First-principles data

With optB88-vdW//rev-vdW-DF2, we obtain for Mo(111) slab with a CH2CHCH2 adsorbate layer (cell cross-section 1.2 nm^2) a mean formation energy per adsorbate (0.8 per nm², against CH4(g) and H2(g)) of 1.60 eV, a mean formation energy per adsorbate (1.7 per nm², against CH4(g) and H2(g)) of 1.64 eV, a mean formation energy per adsorbate (2.5 per nm², against CH4(g) and H2(g)) of 1.63 eV, a mean formation energy per adsorbate (3.3 per nm², against CH4(g) and H2(g)) of 1.66 eV, a mean formation energy per adsorbate (4.2 per nm², against CH4(g) and H2(g)) of 1.73 eV and a mean formation energy per adsorbate (5.0 per nm², against CH4(g) and H2(g)) of 1.98 eV.
Calculations on an adlayer of Cp on Co/Si-terminated CoSi2(110) (1.62 nm² cell) with r²SCAN+rVV10//rev-vdW-DF2 (remark: not checked against measurements) yield a mean formation energy per adsorbate (0.6 per nm², against CH4(g) and H2(g)) of 5.53 eV, a mean formation energy per adsorbate (1.2 per nm², against CH4(g) and H2(g)) of 5.38 eV, a mean formation energy per adsorbate (1.9 per nm², against CH4(g) and H2(g)) of 5.31 eV, a mean formation energy per adsorbate (2.5 per nm², against CH4(g) and H2(g)) of 5.46 eV, a mean formation energy per adsorbate (3.7 per nm², against CH4(g) and H2(g)) of 5.99 eV and a mean formation energy per adsorbate (4.9 per nm², against CH4(g) and H2(g)) of 6.31 eV.
Calculations on an atomic Cl overlayer on Si-terminated PtSi(011), with axes b < a < c (cell cross-section 1.58 nm^2) with optB88-vdW//rev-vdW-DF2 (remark: not checked against measurements; the surface itself rearranges) yield a mean formation energy per adsorbate (10.1 per nm², against Cl2(g)) of -1.77 eV.
Calculations on an acetylacetonate (acac) adlayer on Rh(211) (1.78 nm² cell, acac: acetylacetonate) with rev-vdW-DF2 (remark: not checked against measurements; a forced packing, past saturation) yield a mean formation energy per adsorbate (4.5 per nm², against CH4(g), H2O(g) and H2(g)) of 4.98 eV.
With RPBE//rev-vdW-DF2, we obtain for C adlayer on the W(110) surface (cell cross-section 1.14 nm^2) (remark: lies above a mixture of thinner and denser layers in rev-vdW-DF2) a mean formation energy per adsorbate (5.3 per nm², against CH4(g) and H2(g)) of 1.17 eV.
With RPBE//rev-vdW-DF2, we obtain for an adlayer of NH2 on Si-terminated HfSi(210) (axes b < c < a) (1.07 nm² cell) (remark: not checked against measurements; the surface itself rearranges) a mean formation energy per adsorbate (9.4 per nm², against NH3(g) and H2(g)) of 0.00 eV.
Calculations on an atomic C adlayer on the Mo/Si-terminated (110) surface of tetragonal MoSi2 (cell cross-section 1.25 nm^2) with optB88-vdW//rev-vdW-DF2 (remark: not checked against measurements; lies above a mixture of thinner and denser layers in rev-vdW-DF2) yield a mean formation energy per adsorbate (4.8 per nm², against CH4(g) and H2(g)) of 1.96 eV.
With RPBE//rev-vdW-DF2, we obtain for Co(0001) slab with a SiCl adsorbate layer (cell cross-section 0.85 nm^2) (remark: not checked against measurements; lies above a mixture of thinner and denser layers in rev-vdW-DF2) a mean formation energy per adsorbate (3.5 per nm², against SiH4(g), HCl(g) and H2(g)) of -1.39 eV.
With r²SCAN+rVV10//rev-vdW-DF2, we obtain for F adlayer on the Ru(0001) surface (cell cross-section 1.02 nm^2) (remark: a forced packing, past saturation) a mean formation energy per adsorbate (23.6 per nm², against F2(g)) of -1.79 eV.
Calculations on NH adlayer on the Al/Co-terminated CoAl(110) surface (cell cross-section 0.91 nm^2) with RPBE//rev-vdW-DF2 (remark: not checked against measurements; the program warned about an electronic state) yield a mean formation energy per adsorbate (11.0 per nm², against NH3(g) and H2(g)) of 0.28 eV.
Calculations on atomic N adlayer on Co/Si-terminated CoSi(100) (cell cross-section 1.17 nm^2) with optB88-vdW//rev-vdW-DF2 (remark: not checked against measurements; the surface itself rearranges; at best metastable in rev-vdW-DF2; may be far too high, as forms that rebuild the surface were set aside) yield a mean formation energy per adsorbate (11.1 per nm², against N2(g)) of -0.06 eV and a mean formation energy per adsorbate (12.8 per nm², against N2(g)) of -0.04 eV.
With r²SCAN+rVV10//rev-vdW-DF2, we obtain for SiH3 overlayer on CsCl-structured RuSi(110) with both Ru and Si exposed (cell cross-section 0.97 nm^2) (remark: not checked against measurements; the surface itself rearranges; a forced packing, past saturation) a mean formation energy per adsorbate (9.3 per nm², against SiH4(g) and H2(g)) of -0.26 eV.
With rev-vdW-DF2, we obtain for an adlayer of atomic C on Al-terminated Al3Ti(110) (1.4 nm² cell) (remark: not checked against measurements; the surface itself rearranges; may be far too high, as forms that rebuild the surface were set aside) a mean formation energy per adsorbate (11.4 per nm², against CH4(g) and H2(g)) of 1.69 eV.
Calculations on an adlayer of dmap on Cu(111) (1.41 nm² cell, dmap: 1-dimethylamino-2-propoxide) with rev-vdW-DF2 (remark: not checked against measurements; the surface itself rearranges; a forced packing, past saturation) yield a mean formation energy per adsorbate (5.7 per nm², against CH4(g), H2O(g), NH3(g) and H2(g)) of 5.55 eV.
Calculations on CH2CHCH2 adlayer on the Ni/Si-terminated NiSi(111) surface (cell cross-section 1.16 nm^2) with RPBE//rev-vdW-DF2 (remark: not checked against measurements; the surface itself rearranges; lies above a mixture of thinner and denser layers in rev-vdW-DF2) yield a mean formation energy per adsorbate (4.3 per nm², against CH4(g) and H2(g)) of 3.36 eV.
With r²SCAN+rVV10//rev-vdW-DF2, we obtain for atomic Hf adsorbed on Hf/N-terminated HfN(100) (cell cross-section 1.03 nm^2) (remark: not checked against measurements; lies above a mixture of thinner and denser layers in rev-vdW-DF2; may include the slab's own magnetism; the program warned about an electronic state) a mean formation energy per adsorbate (8.8 per nm², against Hf(s)) of 0.14 eV and a mean formation energy per adsorbate (10.7 per nm², against Hf(s)) of 0.08 eV.
With r²SCAN+rVV10//rev-vdW-DF2, we obtain for Si-terminated Mo5Si3(110) with additional Si adatoms on top (cell cross-section 1.01 nm^2) (remark: not checked against measurements) a mean formation energy per adsorbate (1.0 per nm², against SiH4(g) and H2(g)) of 0.06 eV, a mean formation energy per adsorbate (4.0 per nm², against SiH4(g) and H2(g)) of -0.28 eV, a mean formation energy per adsorbate (6.0 per nm², against SiH4(g) and H2(g)) of -0.29 eV, a mean formation energy per adsorbate (8.0 per nm², against SiH4(g) and H2(g)) of -0.22 eV, a mean formation energy per adsorbate (11.9 per nm², against SiH4(g) and H2(g)) of -0.17 eV and a mean formation energy per adsorbate (13.9 per nm², against SiH4(g) and H2(g)) of -0.11 eV.
Calculations on Al(CH3) adlayer on the Al/Ni-terminated NiAl(110) surface (cell cross-section 0.94 nm^2) with RPBE//rev-vdW-DF2 (remark: not checked against measurements) yield a mean formation energy per adsorbate (1.1 per nm², against Al(s), CH4(g) and H2(g)) of -0.04 eV, a mean formation energy per adsorbate (2.1 per nm², against Al(s), CH4(g) and H2(g)) of -0.06 eV, a mean formation energy per adsorbate (3.2 per nm², against Al(s), CH4(g) and H2(g)) of -0.05 eV, a mean formation energy per adsorbate (4.3 per nm², against Al(s), CH4(g) and H2(g)) of -0.05 eV, a mean formation energy per adsorbate (5.3 per nm², against Al(s), CH4(g) and H2(g)) of -0.02 eV and a mean formation energy per adsorbate (6.4 per nm², against Al(s), CH4(g) and H2(g)) of 0.02 eV.
With rev-vdW-DF2, we obtain for an adlayer of atomic I on Si-terminated tetragonal WSi2(112) (1.24 nm² cell) (remark: not checked against measurements) a mean formation energy per adsorbate (0.8 per nm², against I2(g)) of -1.63 eV, a mean formation energy per adsorbate (1.6 per nm², against I2(g)) of -1.63 eV, a mean formation energy per adsorbate (3.2 per nm², against I2(g)) of -1.59 eV and a mean formation energy per adsorbate (4.8 per nm², against I2(g)) of -1.55 eV.
Calculations on an ε-TaN(10-11) slab with a layer of H adatoms on its N-terminated surface (cell cross-section 1.12 nm^2) with rev-vdW-DF2 (remark: not checked against measurements) yield a mean formation energy per adsorbate (23.2 per nm², against H2(g)) of -0.35 eV.
Calculations on an adlayer of atomic Br on Si-terminated C49-TiSi2(021) (axes a < c < b) (1.36 nm² cell) with RPBE//rev-vdW-DF2 (remark: not checked against measurements) yield a mean formation energy per adsorbate (0.7 per nm², against Br2(g)) of -1.60 eV, a mean formation energy per adsorbate (3.7 per nm², against Br2(g)) of -1.49 eV, a mean formation energy per adsorbate (5.2 per nm², against Br2(g)) of -1.48 eV and a mean formation energy per adsorbate (7.4 per nm², against Br2(g)) of -1.37 eV.
With RPBE//rev-vdW-DF2, we obtain for atomic F adlayer on Al-terminated RuAl(100) (cell cross-section 1.07 nm^2) (remark: not checked against measurements) a mean formation energy per adsorbate (0.9 per nm², against F2(g)) of -4.57 eV, a mean formation energy per adsorbate (5.6 per nm², against F2(g)) of -4.26 eV, a mean formation energy per adsorbate (9.3 per nm², against F2(g)) of -4.10 eV and a mean formation energy per adsorbate (16.7 per nm², against F2(g)) of -3.71 eV.
With r²SCAN+rVV10//rev-vdW-DF2, we obtain for an adlayer of atomic Si on Ir(211) (1.09 nm² cell) a mean formation energy per adsorbate (0.9 per nm², against SiH4(g) and H2(g)) of -2.67 eV, a mean formation energy per adsorbate (3.7 per nm², against SiH4(g) and H2(g)) of -2.45 eV, a mean formation energy per adsorbate (5.5 per nm², against SiH4(g) and H2(g)) of -2.15 eV, a mean formation energy per adsorbate (7.3 per nm², against SiH4(g) and H2(g)) of -1.93 eV, a mean formation energy per adsorbate (9.1 per nm², against SiH4(g) and H2(g)) of -1.76 eV and a mean formation energy per adsorbate (11.0 per nm², against SiH4(g) and H2(g)) of -1.59 eV.
With RPBE//rev-vdW-DF2, we obtain for atomic F adlayer on Si-terminated NiSi2(111) (cell cross-section 1.15 nm^2) (remark: not checked against measurements; the surface itself rearranges; may be far too high, as forms that rebuild the surface were set aside) a mean formation energy per adsorbate (10.4 per nm², against F2(g)) of -3.64 eV, a mean formation energy per adsorbate (13.0 per nm², against F2(g)) of -3.57 eV, a mean formation energy per adsorbate (16.5 per nm², against F2(g)) of -3.48 eV, a mean formation energy per adsorbate (17.4 per nm², against F2(g)) of -3.45 eV and a mean formation energy per adsorbate (18.2 per nm², against F2(g)) of -3.44 eV.
With r²SCAN+rVV10//rev-vdW-DF2, we obtain for an atomic F overlayer on Si-terminated IrSi(011), with axes b < a < c (cell cross-section 1.57 nm^2) (remark: not checked against measurements; the surface itself rearranges) a mean formation energy per adsorbate (5.7 per nm², against F2(g)) of -4.35 eV and a mean formation energy per adsorbate (6.4 per nm², against F2(g)) of -4.24 eV.
With optB88-vdW//rev-vdW-DF2, we obtain for an adlayer of CH3C on Al/Sc-terminated Al3Sc(111) (1.16 nm² cell) (remark: not checked against measurements; the surface itself rearranges; at best metastable in rev-vdW-DF2) a mean formation energy per adsorbate (10.3 per nm², against CH4(g) and H2(g)) of 2.24 eV.
Calculations on an adlayer of atomic Cl on Al/Ir-terminated IrAl(110) (1.02 nm² cell) with rev-vdW-DF2 (remark: not checked against measurements; the surface itself rearranges) yield a mean formation energy per adsorbate (9.8 per nm², against Cl2(g)) of -1.68 eV.
Calculations on a layer of adsorbed CHC on Si-terminated ZrSi2(021) (lattice parameters c < a < b) (cell cross-section 0.92 nm^2) with rev-vdW-DF2 (remark: not checked against measurements; the surface itself rearranges) yield a mean formation energy per adsorbate (9.8 per nm², against CH4(g) and H2(g)) of 3.18 eV and a mean formation energy per adsorbate (12.0 per nm², against CH4(g) and H2(g)) of 3.47 eV.
Calculations on atomic Cl adlayer on Al/Rh-terminated RhAl(110) (cell cross-section 1.01 nm^2) with RPBE//rev-vdW-DF2 (remark: not checked against measurements; the surface itself rearranges) yield a mean formation energy per adsorbate (9.9 per nm², against Cl2(g)) of -1.21 eV.
Calculations on an adsorbed layer of OH on Al-terminated Al3Ta(110) (cell cross-section 1.4 nm^2) with optB88-vdW//rev-vdW-DF2 (remark: not checked against measurements; the surface itself rearranges; at best metastable in rev-vdW-DF2) yield a mean formation energy per adsorbate (20.1 per nm², against H2O(g) and H2(g)) of -1.25 eV.